Computed values

MoF5 + Si → MoF4 + SiF reaction with all species adsorbed on Mo(110)
functional: harmonic transition-state theory on RPBE//rev-vdW-DF2
log10 of the forward rate coefficient in s⁻¹ per surface site at 200 °C, for unit coverages of the reactants: 5.1
log10 of the forward rate coefficient in s⁻¹ per surface site at 300 °C, for unit coverages of the reactants: 6.5
log10 of the forward rate coefficient in s⁻¹ per surface site at 400 °C, for unit coverages of the reactants: 7.5
log10 kb (s⁻¹ per site, unit coverages) at 300 °C: -1.5

decomposition of surface-bound CH3CH2CHC to surface-bound CH2CH2CHC and hydrogen adatom on Ir(211)
functional: harmonic transition-state theory on optB88-vdW//rev-vdW-DF2
remark: the same calculation in rev-vdW-DF2 missed its lab check on barriers
lg(k_fwd/s⁻¹) at 200 °C: 8.1
lg(k_fwd/s⁻¹) at 300 °C: 8.8
lg(k_fwd/s⁻¹) at 400 °C: 9.4
log10 kb (s⁻¹ per site, unit coverages) at 300 °C: 6.3

the reaction SiClOC(CH3)(CHC(CH3)(O))* → SiOC(CH3)(CHC(CH3)(O))* + Cl* on Si-terminated PtSi(011) (axes b < a < c)
functional: harmonic transition-state theory on rev-vdW-DF2
remark: this method missed its lab check on barriers
lg(k_fwd/s⁻¹) at 200 °C: 8.1
lg(k_fwd/s⁻¹) at 300 °C: 8.9
lg(k_fwd/s⁻¹) at 400 °C: 9.4
log10 kb (s⁻¹ per site, unit coverages) at 300 °C: 8.6

the reaction SiH2Br2* → SiHBr2* + H* on Si-terminated hexagonal MoSi2(10-11)
functional: harmonic transition-state theory on r²SCAN+rVV10//rev-vdW-DF2
remark: the same calculation in rev-vdW-DF2 missed its lab check on barriers; the saddle is mainly another motion than the bond's breaking; further bonds break past the saddle
lg(k_fwd/s⁻¹) at 200 °C: 9.7
lg(k_fwd/s⁻¹) at 300 °C: 10.1
lg(k_fwd/s⁻¹) at 400 °C: 10.4
log10 of the reactive sticking coefficient at 300 °C: -2.2

MoNF2* dissociation to MoNF* and F* on the Mo/N termination of β-Mo2N(001)
functional: harmonic transition-state theory on optB88-vdW//rev-vdW-DF2
remark: the same calculation in rev-vdW-DF2 missed its lab check on barriers
lg(k_fwd/s⁻¹) at 200 °C: 7.0
lg(k_fwd/s⁻¹) at 300 °C: 8.2
lg(k_fwd/s⁻¹) at 400 °C: 9.0
log10 kb (s⁻¹ per site, unit coverages) at 300 °C: 7.3

elementary step SiCH3* + H* → CH4* + Si* on NiSi(111) with mixed Ni/Si termination
functional: harmonic transition-state theory on RPBE//rev-vdW-DF2
log10 of the forward rate coefficient in s⁻¹ per surface site at 200 °C, for unit coverages of the reactants: -11.0
log10 of the forward rate coefficient in s⁻¹ per surface site at 300 °C, for unit coverages of the reactants: -6.9
log10 of the forward rate coefficient in s⁻¹ per surface site at 400 °C, for unit coverages of the reactants: -4.0
log10 kb (s⁻¹ per site, unit coverages) at 300 °C: -4.5

ligand dissociation (Ti(CH3C(CH2)CH3)Cl3* → TiCl3* + CH3C(CH2)CH3*) on the Al termination of γ-TiAl(110)
functional: harmonic transition-state theory on optB88-vdW//rev-vdW-DF2
remark: the same calculation in rev-vdW-DF2 missed its lab check on barriers
lg(k_fwd/s⁻¹) at 200 °C: 9.0
lg(k_fwd/s⁻¹) at 300 °C: 9.8
lg(k_fwd/s⁻¹) at 400 °C: 10.3
log10 kb (s⁻¹ per site, unit coverages) at 300 °C: 7.4

CH2CHCHCH2O + O → CH2CHCHCHO + OH reaction with all species adsorbed on Rh(111)
functional: harmonic transition-state theory on r²SCAN+rVV10//rev-vdW-DF2
remark: the same calculation in rev-vdW-DF2 missed its lab check on barriers; a lower path, on which other bonds change too, may exist; only an estimate, as no saddle converged; the slab's lower magnetic state isn't used
log10 of the forward rate coefficient in s⁻¹ per surface site at 200 °C, for unit coverages of the reactants: 1.7
log10 of the forward rate coefficient in s⁻¹ per surface site at 300 °C, for unit coverages of the reactants: 3.7
log10 of the forward rate coefficient in s⁻¹ per surface site at 400 °C, for unit coverages of the reactants: 5.2
log10 kb (s⁻¹ per site, unit coverages) at 300 °C: -0.6

H atom transfer from adsorbed Nb(CH3)3Cl2 to the Si-terminated NbSi2(10-12) surface, leaving Nb(CH2)(CH3)2Cl2*
functional: harmonic transition-state theory on optB88-vdW//rev-vdW-DF2
remark: the same calculation in rev-vdW-DF2 missed its lab check on barriers; the barrier may be too low, as DFT didn't follow the whole path
lg(k_fwd/s⁻¹) at 200 °C: 8.9
lg(k_fwd/s⁻¹) at 300 °C: 9.6
lg(k_fwd/s⁻¹) at 400 °C: 10.1
log10 of the reactive sticking coefficient at 300 °C: 0.0

loss of one H atom from adsorbed CH2CHCH to the Al/Ni-terminated NiAl(110) surface, leaving CHCHCH* and H*
functional: harmonic transition-state theory on RPBE//rev-vdW-DF2
lg(k_fwd/s⁻¹) at 200 °C: 6.7
lg(k_fwd/s⁻¹) at 300 °C: 7.9
lg(k_fwd/s⁻¹) at 400 °C: 8.7
log10 kb (s⁻¹ per site, unit coverages) at 300 °C: 8.3

Cl atom transfer from adsorbed SiCl2I2 to the Si-terminated TaSi2(10-12) surface, leaving SiClI2*
functional: harmonic transition-state theory on r²SCAN+rVV10//rev-vdW-DF2
remark: the same calculation in rev-vdW-DF2 missed its lab check on barriers
lg(k_fwd/s⁻¹) at 200 °C: 7.9
lg(k_fwd/s⁻¹) at 300 °C: 8.7
lg(k_fwd/s⁻¹) at 400 °C: 9.2
log10 kb (s⁻¹ per site, unit coverages) at 300 °C: -3.6
log10 of the reactive sticking coefficient at 300 °C: -3.9

the reaction CoH* + H* → Co* + H2* on Si-terminated CoSi2(111)
functional: harmonic transition-state theory on optB88-vdW//rev-vdW-DF2
remark: the same calculation in rev-vdW-DF2 missed its lab check on barriers; probably too high; only an estimate, as no saddle converged
log10 of the forward rate coefficient in s⁻¹ per surface site at 200 °C, for unit coverages of the reactants: 11.0
log10 of the forward rate coefficient in s⁻¹ per surface site at 300 °C, for unit coverages of the reactants: 11.9
log10 of the forward rate coefficient in s⁻¹ per surface site at 400 °C, for unit coverages of the reactants: 12.6
log10 kb (s⁻¹ per site, unit coverages) at 300 °C: 12.2

the reaction TiBr* → Ti* + Br* on Si-terminated C54-TiSi2(111)
functional: harmonic transition-state theory on RPBE//rev-vdW-DF2
lg(k_fwd/s⁻¹) at 200 °C: 0.9
lg(k_fwd/s⁻¹) at 300 °C: 3.1
lg(k_fwd/s⁻¹) at 400 °C: 4.7
log10 kb (s⁻¹ per site, unit coverages) at 300 °C: 13.1

H atom transfer from adsorbed CH2OH to the Si-terminated Mo3Si(110) surface, leaving CHOH*
functional: harmonic transition-state theory on rev-vdW-DF2
remark: this method missed its lab check on barriers
lg(k_fwd/s⁻¹) at 200 °C: 4.7
lg(k_fwd/s⁻¹) at 300 °C: 6.2
lg(k_fwd/s⁻¹) at 400 °C: 7.3
log10 kb (s⁻¹ per site, unit coverages) at 300 °C: 10.3

CH3C(CH2)(CH3)NH2 + O → CH3C(CH)(CH3)NH2 + OH reaction with all species adsorbed on Ru(0001)
functional: harmonic transition-state theory on RPBE//rev-vdW-DF2
log10 of the forward rate coefficient in s⁻¹ per surface site at 200 °C, for unit coverages of the reactants: -0.5
log10 of the forward rate coefficient in s⁻¹ per surface site at 300 °C, for unit coverages of the reactants: 2.0
log10 of the forward rate coefficient in s⁻¹ per surface site at 400 °C, for unit coverages of the reactants: 3.7
log10 kb (s⁻¹ per site, unit coverages) at 300 °C: 4.8

Al–C2H5 bond cleavage in adsorbed Al(C2H5), giving Al* + C2H5*, on Al/Ir-terminated IrAl(110)
functional: harmonic transition-state theory on RPBE//rev-vdW-DF2
remark: a much lower path may exist
lg(k_fwd/s⁻¹) at 200 °C: -8.0
lg(k_fwd/s⁻¹) at 300 °C: -4.5
lg(k_fwd/s⁻¹) at 400 °C: -2.0
log10 kb (s⁻¹ per site, unit coverages) at 300 °C: 5.6

reaction between an adsorbed hydrogen atom and adsorbed Ti(CH3CH(CH2)CH3)Cl3 yielding surface-bound TiCl3 and CH3CH(CH3)CH3 on the aluminum-terminated Al3Ti(110) surface
functional: harmonic transition-state theory on RPBE//rev-vdW-DF2
log10 of the forward rate coefficient in s⁻¹ per surface site at 200 °C, for unit coverages of the reactants: 7.8
log10 of the forward rate coefficient in s⁻¹ per surface site at 300 °C, for unit coverages of the reactants: 8.8
log10 of the forward rate coefficient in s⁻¹ per surface site at 400 °C, for unit coverages of the reactants: 9.5
log10 kb (s⁻¹ per site, unit coverages) at 300 °C: -0.3

surface decomposition of WI2* to WI* + I* on the Si termination of tetragonal-phase WSi2(112)
functional: harmonic transition-state theory on optB88-vdW//rev-vdW-DF2
remark: the same calculation in rev-vdW-DF2 missed its lab check on barriers
lg(k_fwd/s⁻¹) at 200 °C: 10.0
lg(k_fwd/s⁻¹) at 300 °C: 10.4
lg(k_fwd/s⁻¹) at 400 °C: 10.7
log10 kb (s⁻¹ per site, unit coverages) at 300 °C: 9.3

H atom transfer from adsorbed CH2CHCCH to the Al-terminated Al3Ta(110) surface, leaving CH2CHCC*
functional: harmonic transition-state theory on optB88-vdW//rev-vdW-DF2
remark: the same calculation in rev-vdW-DF2 missed its lab check on barriers
lg(k_fwd/s⁻¹) at 200 °C: 1.6
lg(k_fwd/s⁻¹) at 300 °C: 3.7
lg(k_fwd/s⁻¹) at 400 °C: 5.2
log10 kb (s⁻¹ per site, unit coverages) at 300 °C: 5.1
log10 of the reactive sticking coefficient at 300 °C: 0.0

loss of one Cl atom from adsorbed Ti(NH2)Cl4 to the N/Ti-terminated TiN(100) surface, leaving Ti(NH2)Cl3* and Cl*
functional: harmonic transition-state theory on rev-vdW-DF2
remark: this method missed its lab check on barriers
lg(k_fwd/s⁻¹) at 200 °C: 5.4
lg(k_fwd/s⁻¹) at 300 °C: 6.7
lg(k_fwd/s⁻¹) at 400 °C: 7.6
log10 kb (s⁻¹ per site, unit coverages) at 300 °C: 0.2

decomposition of surface-bound SiHI3 to surface-bound SiI3 and hydrogen adatom on Cu(111)
functional: harmonic transition-state theory on rev-vdW-DF2
remark: this method missed its lab check on barriers; it probably has a faster way to split; no saddle was found on the path; further bonds break past the saddle
lg(k_fwd/s⁻¹) at 200 °C: 10.9
lg(k_fwd/s⁻¹) at 300 °C: 11.3
lg(k_fwd/s⁻¹) at 400 °C: 11.6
log10 kb (s⁻¹ per site, unit coverages) at 300 °C: 1.7
log10 of the reactive sticking coefficient at 300 °C: 0.0

reaction acac* → CH3C(CH)O* + CH3CO* on Al/Rh-terminated RhAl(110), acac: acetylacetonate
functional: harmonic transition-state theory on optB88-vdW//rev-vdW-DF2
remark: the same calculation in rev-vdW-DF2 missed its lab check on barriers
lg(k_fwd/s⁻¹) at 200 °C: 7.1
lg(k_fwd/s⁻¹) at 300 °C: 8.3
lg(k_fwd/s⁻¹) at 400 °C: 9.0
log10 kb (s⁻¹ per site, unit coverages) at 300 °C: 7.0

surface reaction CH3N* → CH3* + N* on the Ni-terminated δ-Ni2Si(100) surface (axes b < a < c)
functional: harmonic transition-state theory on r²SCAN+rVV10//rev-vdW-DF2
remark: the same calculation in rev-vdW-DF2 missed its lab check on barriers
lg(k_fwd/s⁻¹) at 200 °C: -1.0
lg(k_fwd/s⁻¹) at 300 °C: 1.5
lg(k_fwd/s⁻¹) at 400 °C: 3.3
log10 kb (s⁻¹ per site, unit coverages) at 300 °C: 2.5

the reaction Al(N(CH3)2)(CH3)* → Al(N(CH3)2)* + CH3* on W(110)
functional: harmonic transition-state theory on r²SCAN+rVV10//rev-vdW-DF2
remark: the same calculation in rev-vdW-DF2 missed its lab check on barriers
lg(k_fwd/s⁻¹) at 200 °C: 5.6
lg(k_fwd/s⁻¹) at 300 °C: 6.6
lg(k_fwd/s⁻¹) at 400 °C: 7.3
log10 kb (s⁻¹ per site, unit coverages) at 300 °C: 5.0